Simulation summary

Compound & Symmetry & Case & Theory & Remark & Surface energy σ [J/m²] & expt. \\
\hline
PtIn2 & Fm-3m & (111) surface, 14.7 Å film & PET-OMAD-S (machine-learned potential) & - & 0.83 & - \\
zinc blende BeS(110) & F$\bar{4}$3m & 15.5 Å film & WC & doubtful: it includes the strain energy of another functional's geometry & 0.93 & - \\
HfMoN2 & P-6m2 & (11-20) surface, 4.4 Å film & GGA-PBEsol & - & 2.58 & - \\
CoNiPt(010) & Imm2 & 7.3 Å film & PET-OMat-S (machine-learned potential) & - & 2.27 & - \\
zinc blende InP(110) & - & 8.4 Å film & GGA-PBE & - & 0.58 & surface energy 0.86 J/m² ((110) face, fracture surface energy) \\
Al$_5$N$_2$P$_3$(11$\bar{2}$0) & R3m & 7.2 Å film & PET-MAD-S 1.6 (machine-learned potential) & - & 0.54 & - \\
zinc blende InSb(110) & - & 4.7 Å film & PET-OMat-S (machine-learned potential) & - & 0.30 & - \\
HfMgN$_2$(110) & I$\bar{4}$2d & 5.1 Å film & optB88-vdW & doubtful: it includes the strain energy of another functional's geometry & 2.01 & - \\